DFT results

[LDA] Sb2OSSe (C2/m), atomically thin sheet, 1L nanosheet: ionization energy = 5.28 eV
[PBEsol] HgGeS (P3m1), (11-20) surface plane, 5.3 Å thick film: ionization energy = 5.19 eV
[SCAN+rVV10] Mg2Al2S3Te2 (P-3m1), sheet, 2 layers: ionization energy = 5.50 eV
[PBEsol] low-cristobalite BeF2, (001) surface plane, 5.0 Å thick film: ionization energy = 9.36 eV
[PBEsol] BeZn3S4 (I-42m), (100) surface, 13.1 Å film: ionization energy = 6.40 eV
[r²SCAN+D3(BJ)] La3ScO6 (Amm2), (010) surface plane, 9.3 Å thick film: ionization energy = 4.81 eV
[HSE06] BaSrW2O8 (I-4m2), (100) surface, 11.8 Å film: ionization energy = 8.29 eV
[WC] CuV2O6 (P-1), (110) surface, 12.8 Å film: ionization energy = 7.70 eV
[PBEsol] wurtzite InBi, (11-20) surface plane, 7.1 Å thick film: ionization energy = 4.54 eV
[HSE06] Sb2SeTe2, atomically thin sheet: ionization energy = 5.48 eV
[BEEF-vdW] YSc2N3 (Pmmn), (100) surface, 9.7 Å film: ionization energy = 3.30 eV
[PBEsol] YCuO3 (Pnma), (100) surface plane, 9.3 Å thick film: ionization energy = 5.85 eV
[HSE06] HRhS2, atomically thin sheet: ionization energy = 6.24 eV
[PBEsol] Zr4S7Se, sheet: ionization energy = 6.22 eV
[r²SCAN] CaSn2Te3 (Immm), (100) surface plane, 11.2 Å thick film: ionization energy = 4.21 eV
[HSE06] Pb4SnSeTe4 (I4mm), (110) surface plane, 12.7 Å thick film: ionization energy = 4.55 eV
[HSE06+D3] ordered Sb2S0.5Te2.5 (Cm), atomically thin sheet, 1L nanosheet (remark: doubtful): ionization energy = 5.11 eV
[r²SCAN] ordered Cd0.75Hg0.25S (Pmn21), (110) surface plane, 10.8 Å thick film: ionization energy = 6.11 eV
[HSE06+D3] HgTeCl (P-1), atomically thin sheet, 1L nanosheet: ionization energy = 5.90 eV
[TM] CaZnAs (C2/m), (010) surface plane, 6.3 Å thick film: ionization energy = 3.51 eV
[LDA] AgGaOS (P21/c), (001) surface plane, 11.6 Å thick film: ionization energy = 6.30 eV
[vdW-DF3-opt2] InSiS3, atomically thin sheet: ionization energy = 6.53 eV
[PBEsol] Ga3Al3Sb2PAs3 (Cm), (010) surface plane, 18.4 Å thick film: ionization energy = 4.92 eV
[TM] Hf3TiS3Se5 (Pm), sheet, 2 layers: ionization energy = 5.69 eV